First-principles data

When Cm5Tc2O12 in C2/m, No. 12 is calculated with DFT-r2SCAN, the occupation number n_6d per Cm atom is 1.2, the mean energy of filled Cm 6d states referenced to the top of the valence band is -3.73 eV, the occupation number n_5f per Cm atom is 7.1, the mean energy of filled Cm 5f states referenced to the top of the valence band is -1.33 eV, the number of electrons in occupied 4d states per Tc atom is 4.8 and the occupied Tc 4d band center relative to the valence band maximum is -4.10 eV.

We ran DFT-r2SCAN on Ca2MnRh4Ge3 in P-4m2, No. 115 and found that its number of electrons in occupied 4p states per Ge atom is 3.0 and its centroid of the occupied Ge 4p PDOS (EF = 0) is -3.62 eV.

When YRuIr2B in P4/mmm, No. 123 is calculated with DFT-r2SCAN, the number of electrons in occupied 4d states per Y atom is 2.1, the centroid of the occupied Y 4d PDOS (EF = 0) is -2.81 eV, the number of electrons in occupied 4d states per Ru atom is 7.3, the centroid of the occupied Ru 4d PDOS (EF = 0) is -2.20 eV, the number of electrons in occupied 5d states per Ir atom is 7.9 and the centroid of the occupied Ir 5d PDOS (EF = 0) is -3.16 eV.

When LiYbBi in P6_3mc, No. 186 is calculated with r2SCAN+rVV10, the number of electrons in occupied 5d states per Yb atom is 1.7, the number of electrons in occupied 4f states per Yb atom is 13.9, the centroid of the occupied Yb 4f PDOS (EF = 0) is -0.26 eV, the number of electrons in occupied 6s states per Bi atom is 1.5, the centroid of the occupied Bi 6s PDOS (EF = 0) is -11.43 eV and the number of electrons in occupied 6p states per Bi atom is 4.0.

We ran r2SCAN+U on KV(SO4)2 in C2/m, No. 12 and found that its number of electrons in occupied 2p states per O atom is 4.9 and its occupied O 2p band center relative to the valence band maximum is -4.28 eV.

When CeAm2N3 in Immm, No. 71 is calculated with DFT-r2SCAN, the number of electrons in occupied 5f states per Am atom is 6.3, the centroid of the occupied Am 5f PDOS (EF = 0) is -0.73 eV, the number of electrons in occupied 2p states per N atom is 3.9 and the centroid of the occupied N 2p PDOS (EF = 0) is -2.75 eV.

We ran DFT-r2SCAN on Y6PtS5 in C2/m and found that its number of electrons in occupied 4d states per Y atom is 2.1, its number of electrons in occupied 5d states per Pt atom is 8.9, its centroid of the occupied Pt 5d PDOS (EF = 0) is -3.70 eV, its number of electrons in occupied 3p states per S atom is 4.7 and its centroid of the occupied S 3p PDOS (EF = 0) is -5.19 eV.

When Bi4Ge3O12 in I-43d, No. 220 is calculated with DFT-r2SCAN, the number of electrons in occupied 4p states per Ge atom is 1.0, the occupied Ge 4p band center relative to the valence band maximum is -3.98 eV, the number of electrons in occupied 2p states per O atom is 5.0 and the occupied O 2p band center relative to the valence band maximum is -2.41 eV.

We ran DFT-r2SCAN on ScZnAl in Immm, No. 71 and found that its number of electrons in occupied 3d states per Sc atom is 2.1, its centroid of the occupied Sc 3d PDOS (EF = 0) is -1.62 eV, its number of electrons in occupied 3d states per Zn atom is 9.9, its centroid of the occupied Zn 3d PDOS (EF = 0) is -7.43 eV, its number of electrons in occupied 3p states per Al atom is 2.9 and its centroid of the occupied Al 3p PDOS (EF = 0) is -2.69 eV.

When La2Zn3Sn3 in Pmmm, No. 47 is calculated with DFT-r2SCAN, the number of electrons in occupied 5d states per La atom is 2.8, the centroid of the occupied La 5d PDOS (EF = 0) is -2.19 eV, the number of electrons in occupied 4f states per La atom is 0.2, the centroid of the occupied La 4f PDOS (EF = 0) is -1.27 eV, the number of electrons in occupied 3d states per Zn atom is 10 and the centroid of the occupied Zn 3d PDOS (EF = 0) is -7.29 eV.

We ran r2SCAN+U+rVV10 on CsRbFe2Cl8 in C2/m, No. 12 and found that its number of electrons in occupied 5p states per Cs atom is 6.0, its occupied Cs 5p band center relative to the valence band maximum is -5.94 eV, its number of electrons in occupied 4p states per Rb atom is 6.0, its occupied Rb 4p band center relative to the valence band maximum is -8.55 eV, its number of electrons in occupied 3d states per Fe atom is 5.8 and its occupied Fe 3d band center relative to the valence band maximum is -5.14 eV.

We ran DFT-r2SCAN on LaMgInGe2 in P3m1 and found that its number of electrons in occupied 5d states per La atom is 2.0, its occupied La 5d band center relative to the valence band maximum is -2.73 eV, its number of electrons in occupied 4f states per La atom is 0.2, its occupied La 4f band center relative to the valence band maximum is -1.52 eV, its number of electrons in occupied 5s states per In atom is 1.1 and its occupied In 5s band center relative to the valence band maximum is -6.46 eV.

When LaSnTe in P4/nmm, No. 129 is calculated with r2SCAN+rVV10, the number of electrons in occupied 5d states per La atom is 2.0, the number of electrons in occupied 4f states per La atom is 0.2, the centroid of the occupied La 4f PDOS (EF = 0) is -1.47 eV, the number of electrons in occupied 5s states per Sn atom is 1.5, the centroid of the occupied Sn 5s PDOS (EF = 0) is -6.71 eV and the number of electrons in occupied 5p states per Sn atom is 2.6.

We ran DFT-r2SCAN on La2CoRh4P3 in P-4m2, No. 115 and found that its number of electrons in occupied 4d states per Rh atom is 8.3, its centroid of the occupied Rh 4d PDOS (EF = 0) is -3.29 eV, its number of electrons in occupied 3p states per P atom is 3.5 and its centroid of the occupied P 3p PDOS (EF = 0) is -4.61 eV.

When Mg3InSn4 in P4/mmm, No. 123 is calculated with DFT-r2SCAN, the number of electrons in occupied 5p states per Sn atom is 3.0 and the centroid of the occupied Sn 5p PDOS (EF = 0) is -3.07 eV.

When Ag2HgSnSeS3 in Cm, No. 8 is calculated with r2SCAN+rVV10, the number of electrons in occupied 5p states per Sn atom is 2.0, the number of electrons in occupied 4p states per Se atom is 4.7, the occupied Se 4p band center relative to the valence band maximum is -2.82 eV, the number of electrons in occupied 3p states per S atom is 4.8 and the occupied S 3p band center relative to the valence band maximum is -3.22 eV.

We ran r2SCAN+rVV10 on Cs5Rb2OCl in Cmc21 and found that its number of electrons in occupied 5p states per Cs atom is 5.9, its centroid of the occupied Cs 5p PDOS (EF = 0) is -10.61 eV, its number of electrons in occupied 4p states per Rb atom is 6.0, its centroid of the occupied Rb 4p PDOS (EF = 0) is -13.69 eV, its number of electrons in occupied 2p states per O atom is 5.4 and its centroid of the occupied O 2p PDOS (EF = 0) is -1.84 eV.

We ran DFT-r2SCAN on LiMg3Rh2 in P-3m1, No. 164 and found that its number of electrons in occupied 4d states per Rh atom is 9.0 and its centroid of the occupied Rh 4d PDOS (EF = 0) is -1.83 eV.

When NaLaCu2P2 in P-3m1 is calculated with DFT-r2SCAN, the number of electrons in occupied 5d states per La atom is 2.1, the number of electrons in occupied 4f states per La atom is 0.2, the centroid of the occupied La 4f PDOS (EF = 0) is -2.17 eV, the number of electrons in occupied 3d states per Cu atom is 9.7, the centroid of the occupied Cu 3d PDOS (EF = 0) is -3.21 eV and the number of electrons in occupied 3p states per P atom is 4.2.

We ran r2SCAN+rVV10 on Cs2TeSe8 in P-1, No. 2 and found that its number of electrons in occupied 4p states per Se atom is 4.3 and its occupied Se 4p band center relative to the valence band maximum is -3.64 eV.

When Ba3LaV3O12 in Cm, No. 8 is calculated with DFT-r2SCAN, the number of electrons in occupied 5p states per Ba atom is 5.9, the occupied Ba 5p band center relative to the valence band maximum is -9.87 eV, the number of electrons in occupied 5d states per La atom is 1.0, the occupied La 5d band center relative to the valence band maximum is -2.46 eV, the number of electrons in occupied 4f states per La atom is 0.2 and the occupied La 4f band center relative to the valence band maximum is -1.60 eV.

We ran DFT-r2SCAN on Mg2NbPd8 in C2/m, No. 12 and found that its number of electrons in occupied 4d states per Nb atom is 3.9, its centroid of the occupied Nb 4d PDOS (EF = 0) is -3.13 eV, its number of electrons in occupied 4d states per Pd atom is 9.4 and its centroid of the occupied Pd 4d PDOS (EF = 0) is -2.96 eV.

When MgPtZn in P-6m2, No. 187 is calculated with DFT-r2SCAN, the number of electrons in occupied 5d states per Pt atom is 9.4, the centroid of the occupied Pt 5d PDOS (EF = 0) is -3.39 eV, the number of electrons in occupied 3d states per Zn atom is 10 and the centroid of the occupied Zn 3d PDOS (EF = 0) is -7.50 eV.

We ran DFT-r2SCAN on Mg3Au3Ga2 in C2/m, No. 12 and found that its number of electrons in occupied 5d states per Au atom is 9.8, its centroid of the occupied Au 5d PDOS (EF = 0) is -5.18 eV, its number of electrons in occupied 4s states per Ga atom is 1.4, its centroid of the occupied Ga 4s PDOS (EF = 0) is -6.03 eV, its number of electrons in occupied 4p states per Ga atom is 2.4 and its centroid of the occupied Ga 4p PDOS (EF = 0) is -3.93 eV.